Calculations on an O atom (bonded to 2 In and 1 Ga; 1.85 Å from the defect) at interstitial H (charge +1; as a hydroxyl; nearest metals Ga at 2.3 Å, Ga at 2.4 Å, In at 2.8 Å, Ga at 2.9 Å and In at 3.0 Å) in In-Ga-Zn oxide (amorphous, 1:2:1 metal atomic ratio) with r2SCAN meta-GGA (remark: not checked against measurements; a learned potential made the glass; includes a lasting rearrangement of the glass; without the cell's charged background, about 0.2 eV higher per unit of positive charge; with the core hole its sign may differ) yield an initial-state O 1s binding-energy shift (relative to its element's mean in the defect-free film) of 0.25 eV and an initial-state O 1s binding-energy shift (relative to the same atom without the defect) of 0.48 eV. Calculations on a Ga atom (bonded to 4 O at 1.84 to 1.87 Å) (the higher in coupling of 2 such) in amorphous Ga-Zn oxide (Ga:Zn = 1:1) (defect-free, quenched sample 6) with HSE06 on r2SCAN geometries (remark: such values missed their lab check; a learned potential made the glass) yield a quadrupole coupling C_Q of ⁷¹Ga of -4.5 MHz. Calculations on an In atom (neighbours O at 2.13, 2.14, 2.17 and 2.38 Å; nearest metal Zn at 3.06 Å; 2.32 Å from the defect) with the most spin in its sphere at an O vacancy holding one H (charge 0; as H on metal; the missing O was bonded to 2 In and 2 Zn; nearest metals Zn at 1.9 Å, In at 2.3 Å, In at 2.3 Å, Zn at 2.5 Å and Zn at 3.1 Å) in amorphous In-Ga-Zn oxide (In:Ga:Zn = 3:1:1) with HSE06 on r2SCAN geometries (remark: not checked against measurements; a learned potential made the glass; it may ionize in a larger cell; this method's Ga and In couplings were 30 to 70% too small in two measured radicals; the isotropic part lacks core polarization; this form is never the stable one in HSE06) yield an isotropic ¹¹⁵In hyperfine coupling of 4995 MHz, a principal ¹¹⁵In hyperfine value (smallest in size) of 4911 MHz, a principal ¹¹⁵In hyperfine value (middle in size) of 4914 MHz and a principal ¹¹⁵In hyperfine value (largest in size) of 5158 MHz. Calculations on a Zn atom (bonded to 4 O at 1.91 to 2.04 Å) (the higher in coupling of 2 such) in amorphous In-Zn oxide (In:Zn = 1:5) (defect-free, quenched sample 3) with HSE06 on r2SCAN geometries (remark: such values missed their lab check; a learned potential made the glass) yield a quadrupole coupling C_Q of ⁶⁷Zn of 23.9 MHz. Calculations on an O atom (bonded to 2 In, 1 Ga and 1 Zn; 2.88 Å from the defect) at interstitial H (charge -1; as a hydroxyl; nearest metals Zn at 2.2 Å, In at 2.4 Å, In at 2.6 Å, In at 2.8 Å and Ga at 3.3 Å) in In-Ga-Zn oxide (amorphous, 2:3:1 metal atomic ratio) with HSE06 on r2SCAN geometries (remark: such values missed their lab check; a learned potential made the glass; metals trap two of the electrons, and in HSE06 such forms are almost never as stable as charge +1; the sign means little, as η is near 1) yield a quadrupole coupling C_Q of ¹⁷O of -2.49 MHz. Calculations on Be on Ti's site in TiSi2 [Fddd] (rich limits set by the pure elements or spontaneous vacancies, ignoring other compounds) with r2SCAN meta-GGA (remark: not checked against measurements) yield a solution energy (Ti-rich, Be from bulk Be) of 4.01 eV and a solution energy (Si-rich, Be from bulk Be) of 2.42 eV. Calculations on gaseous WCl4(NHtBu) (name: (tert-butylamido)tetrachlorotungsten) with ωB97M-V//ωB97X-D3(BJ) (remark: not checked against measurements) yield an adiabatic ionization energy of 8.07 eV. With r2SCAN+rVV10, we obtain for initially bare α-quartz SiO2(0001), closed by siloxane bridges, after replacing 4.9 O per nm² by S (1.44 nm² surface cell) a number of broken back bonds in the cell of 0. Calculations on one Sc-for-Si substitution 0.4 Å deep in TaSi2(10-12) with Si termination with rev-vdW-DF2 (remark: this method missed its lab check on pure metals) yield a substitution energy (Sc taken from solid Sc, Si returned to solid Si) of 0.03 eV and a segregation energy (from the like site 4.2 Å deep, negative if this site is favored) of -1.23 eV. Calculations on a Cl atom (in ClMoO2; bonded to Mo) of the adsorbed product of the step MoO2Cl2 → MoO2Cl* + Cl* on bare Co(0001) (coverage 1.19 per nm²) with PBEsol ΔSCF on r2SCAN+rVV10 geometries (remark: its lab check passed, but had no case like this; the product may have lower forms) yield a core-level Cl 2p3/2 binding energy (from the Fermi level, calibrated to one measured line) of 198.52 eV. With G0W0@ωB97X-D3(BJ)//ωB97X-D3(BJ), we obtain for gaseous Ta(NtBu)(NEt2)2 (name: (tert-butylimido)bis(diethylamido)tantalum) (remark: not checked against measurements) a binding energy of occupied level 19 (counted from the highest, with levels of like energy grouped) of 14.8 eV, a binding energy of occupied level 20 (counted from the highest, with levels of like energy grouped) of 15.6 eV, a binding energy of occupied level 21 (counted from the highest, with levels of like energy grouped) of 16.0 eV, a binding energy of occupied level 22 (counted from the highest, with levels of like energy grouped) of 16.5 eV, a binding energy of occupied level 23 (counted from the highest, with levels of like energy grouped) of 17.0 eV and a binding energy of occupied level 24 (counted from the highest, with levels of like energy grouped) of 18.9 eV. With PBE0-D3(BJ)/SMD//B3LYP-D4 with no outer waters, we obtain for [Fe(H2O)6]3+ + C6H12NO4- = [Fe(C6H12NO4)(H2O)2]2+ + 4 H2O (aqueous) (ligand, in any protonation state: bicinate) (remark: the same calculation in ωB97M-V/SMD missed its lab check; the method's mean absolute error on like measurements is 10.0 log units) a log10 of the binding constant at 25 °C of 27.3. Calculations on ZrB2 [P6/mmm, no. 191] (AlB2-type phase, stretched in the [10-10] direction under uniaxial stress conditions) with RPBE yield a true tensile stress (at 10.9% tensile strain) of 30.0 GPa, a true tensile stress (at 12.5% tensile strain) of 29.6 GPa and a true tensile stress (at 15% tensile strain) of 27.8 GPa. Calculations on a N_O-Ta_Hf pair in monoclinic HfO2 [P2_1/c, no. 14] (O site with Hf coordination number 4 and average bond distance 2.20 Å, supercell moment 1 μB for charge -1, 2 μB for charge -2) with DD-r2SCAN (remark: the pair isn't bound at some charges) yield a mass-weighted displacement ΔQ between the charge states (-1/-2) of 1.30 amu^½ Å and a largest displacement of an atom between the charge states (-1/-2) of 0.10 Å. Calculations on a bilayer of GaSe-type GaInS2 (S-Ga-In-S from the bottom) on GaSe-type GaInS2 (S-In-Ga-S from the bottom) in AbbA BccB stacking (registry given bottom first, anions in caps) with HSE06 on r2SCAN+rVV10 geometries (remark: not checked against measurements) yield a calculated band gap of 2.50 eV. Calculations on the reaction Nb-O + HCl → Nb-Cl + H-O of one molecule with one Nb-O bond in vitreous Nb2O5 (one bond selected for low ETS, r = 2.09 Å, CN(attacked Nb) = 5 O, CN(leaving O) = 2 Nb, θ(Nb–O–Nb) = 127°) with r2SCAN+rVV10 (remark: this method missed its lab check on reaction energies; a learned potential made the glass; other bonds change too; the search is unsure in glasses with a metal; the molecule falls apart with no barrier; the attacked bond doesn't fully break) yield a free energy of reaction (each gas at 1 bar, 25 °C) of -0.62 eV, a free energy of reaction (each gas at 1 bar, 400 °C) of -0.04 eV and a free energy of reaction (each gas at 1 bar, 900 °C) of 0.70 eV. With r2SCAN meta-GGA, we obtain for the bound Br–vacancy pair, with the vacancy on the N site, in Ta2N [P-31m, no. 162] (most stable N vacancy site, Br with 6 Ta and 3 N neighbors) (remark: not checked against measurements; the lowest interstitial has a host atom off its site, which may take a high barrier to reach; in the undisturbed crystal it would dissolve less, bind to vacancies more strongly and perhaps move faster; the small cell strains the interstitial, raising its energy) a binding energy of interstitial Br to the vacancy (positive if they attract, without zero-point energy) of 2.31 eV and a binding energy of interstitial Br to the vacancy (positive if they attract, with zero-point energy) of 2.30 eV. Calculations on B migration by the interstitial mechanism in CaF2 [Fm-3m] (path: the lowest for long-range travel, charge -1) with HSE06 hybrid DFT (remark: not checked against measurements) yield a migration barrier of 1.17 eV. With a mean-field microkinetic model on RPBE//rev-vdW-DF2 (worse than guessing on published processes), we obtain for thermal ALD of ZrAl3 on Al-terminated D023-ZrAl3(110) from ZrCpCl3, then Al(C2H5)3 (doses: 10 Pa for 2 s then 100 Pa for 10 s, with 5 s purges) (remark: this model missed its lab check; the model has no sink for the precursor's carbon, so any that stays limits growth; no growth of ZrAl3, with solid ZrC favoured; that may be false, as this functional puts deposition too far uphill) a net Al growth per cycle (100 °C) of 0.00 atoms/nm² and a net Zr growth per cycle (100 °C) of 0.00 atoms/nm². With PBEsol on HSE06 geometries, we obtain for a N_O-Si_Hf pair in hafnon (HfSiO4) (charge -2, spin 1/2, about C1 symmetry, nucleus: Hf with 7 O at 2.12 to 2.29 Å and 1 N at 2.15 Å, 3.05 Å from the atom with the most spin) (remark: the isotropic part lacks core polarization) an isotropic ¹⁷⁷Hf hyperfine coupling a of 10.4 MHz and an axial ¹⁷⁷Hf hyperfine coupling b (A∥ = a + 2b) of -0.26 MHz. Calculations on an isolated slab of 6 cation layers cleaved from bulk rutile TiO2 (P42/mnm) along the (110) plane (unpassivated slab, 2×1 in-plane supercell, 1 Mg in place of Ti and 1 missing O per 38 Å², dopants in the second cation plane) with one-shot HSE06 on r2SCAN+rVV10 orbitals and geometries (remark: the same calculation in r2SCAN+rVV10 missed its lab check) yield a segregation energy from the film's middle (negative if favorable) of 0.074 eV per Mg. Calculations on a Cr_B center in zinc-blende BP [F-43m, no. 216] (net charge -1 per defect, number density 1 x 10^20/cm^3, scattering by free charge carriers excluded) with PBEsol (partly with r2SCAN force constants) + T-matrix and Boltzmann transport (remark: the same calculation in r2SCAN missed its lab check on dopants that give free carriers; from a small supercell, whose images affect the defect strongly) yield a lattice thermal conductivity at 300 K (with only the defect's mass change) of 219 W/(m K) and a lattice thermal conductivity at 300 K (with only the defect's force-constant change) of 229 W/(m K). With rev-vdW-DF2, we obtain for the band of the rock of NH2 bonded to Si (the highest in wavenumber of 3 such; one mode per cell) at the reacting site after the step N-H* + Hf(NEtMe)4 → N-Hf(NEtMe)3* + HNEtMe on NH2/NH-terminated β-Si3N4(0001) (6.0 NH2 nm⁻², 6.0 NH nm⁻²) (cell area 1.5 nm²) (remark: not checked against measurements; the product may have lower forms) an infrared intensity (per cell, field normal to the surface) of 8.6 km/mol. Calculations on SiMe3Cl adsorbed on GaN(0001), with three F for every four top Ga atoms (coverage 0.95 per nm², intact) with r2SCAN+rVV10 (remark: the slab has an unscreened polarization field; at best metastable, as a reacted form is lower in r2SCAN+rVV10; a bond of the surface opens) yield a shortest bond from adsorbate Cl to surface Ga of 2.35 Å, a shortest bond from adsorbate C to surface Ga of 2.32 Å, a largest change in Si-Cl bond length on adsorption of 0.132 Å, a largest change in Si-C bond length on adsorption of 0.030 Å and a largest change in C-H bond length on adsorption of 0.014 Å. With HSE06 hybrid DFT, we obtain for a Zn atom (bonded to 4 O at 1.90 to 2.03 Å; 2.9 Å from the defect's centre; 5.3 Å into the amorphous InGaZn4O7 from the other interface) at interstitial H (charge +1; 6.9 Å into the amorphous InGaZn4O7 from the interface) in a stack of amorphous Al2O3 on amorphous InGaZn4O7 (remark: one small model of the interface; atoms move off their sites) an intrinsic-atomic-orbital (IAO) charge of Zn (ground state) of 1.47 e. With DFT (PBEsol), we obtain for the polar Pca2₁ phase of Hf0.25Zr0.75O2 with 6.25 cat.% Sr and compensating vacancies on 3.12% of O sites (stress-free, one Zr23Hf7Sr2O62 SQS, monodomain, 1 = long axis, 3 = polarization direction with fluorite as the nonpolar reference) (remark: not checked against measurements) an elastic constant C44 of 78 GPa, an elastic constant C55 of 70 GPa and an elastic constant C66 of 97 GPa. With r2SCAN molecular dynamics, we obtain for the recoil ejection of AlCl from the surface of α-Al2O3(0001), initially bare, with O replaced by 2 Cl at 5.1 per nm² (kick along the outward normal to the group fragment of 1 Al and 1 Cl as a whole with ligands that it shared with its neighbours, which has 2 Al-O, 2 Al-Cl and 1 Cl-Al bonds to the surface and whose Al lies 4.32 Å below the highest atom, 1.37 nm² cell at 0 K, one trajectory after a recoil of 9.972 eV) (remark: may be off, as the trajectory didn't conserve energy well) an angle of its flight from the normal (as the AlCl3 comes clear) of 23 degrees, a kinetic energy of its lateral motion (as the AlCl3 comes clear) of 0.15 eV, a kinetic energy of its rotation and vibration (as the AlCl3 comes clear) of 0.88 eV, a kinetic energy of the slab (as the AlCl3 comes clear) of 2.80 eV and a largest displacement in the slab (as the AlCl3 comes clear) of 2.28 Å. With DD-r2SCAN, we obtain for C on O's site next to Ta on Hf's site in HfZrO4 [Pc] (an ordered alloy, in its lowest form at each charge) (remark: not checked against measurements) a relaxation volume (charge -3, Fermi level at the valence band top) of 10.4 Å³, a relaxation volume (charge -3, Fermi level at the conduction band bottom) of 3.9 Å³, a slope of the formation energy with tensile biaxial strain in the (001) plane (charge -3, Fermi level at the valence band top) of -128 meV/% and a slope of the formation energy with tensile strain under uniaxial stress along [100] (charge -3, Fermi level at the valence band top) of 11 meV/%. With r2SCAN+rVV10, we obtain for the reaction F* + H* → HF(g) (recombinative desorption) at two bonded surface atoms (Ge-F and Ge-H) on H-terminated Ge(110) except at the reaction site (1.36 nm² surface cell) a zero-point correction to the activation barrier of -0.08 eV and a zero-point correction to the reaction energy (to the separated products) of -0.01 eV. Calculations on a C atom (in CH3; bonded to 3 H, and to 3 Mo of the surface) of reacted ZnMe2 (split into CH3Zn (on Mo) and CH3 (on Mo)) on bare Mo(110) (coverage 0.89 per nm²) with r2SCAN ΔSCF on r2SCAN+rVV10 geometries (remark: not checked against measurements; other products may be lower) yield a core-level C 1s binding-energy shift (relative to C bonded to 3 H and Zn in gaseous ZnMe2, after adding the adsorbate-free surface's work function) of -0.75 eV, an initial-state part of the C 1s shift (relative to C bonded to 3 H and Zn in gaseous ZnMe2, after adding the adsorbate-free surface's work function) of 2.34 eV and a final-state (screening) part of the C 1s shift (relative to C bonded to 3 H and Zn in gaseous ZnMe2, after adding the adsorbate-free surface's work function) of -3.09 eV. Calculations on the reaction O-Sn(iPr)(NMe2)2* + H2O → O-Sn(iPr)(NMe2)(OH)* + HNMe2 (co-reactant's ligand exchange; following O-H* + Sn(iPr)(NMe2)3 → O-Sn(iPr)(NMe2)2* + HNMe2; the grafted Sn is bonded to one O and two OH of the surface) on hydroxylated (010) surface of β-Ga2O3 with terminal and bridging OH densities of 5.8 and 5.8 nm⁻², respectively (1.37 nm² surface cell) with r2SCAN+rVV10 (remark: the reference surface relaxed to a lower form) yield a lower bound on the transition state's imaginary frequency of 446 cm-1. With binary-encounter-Bethe (BEB) theory on G0W0 levels//ωB97X-D3(BJ), we obtain for gaseous GeCl3(StBu) (name: (tert-butanethiolato)trichlorogermane) (remark: not checked against measurements) a total electron-impact ionization cross section at 10 eV of 0.0366 Å², a total electron-impact ionization cross section at 12 eV of 0.572 Å², a total electron-impact ionization cross section at 15 eV of 3.79 Å², a total electron-impact ionization cross section at 20 eV of 10.6 Å², a total electron-impact ionization cross section at 30 eV of 20.0 Å² and a total electron-impact ionization cross section at 50 eV of 27.2 Å².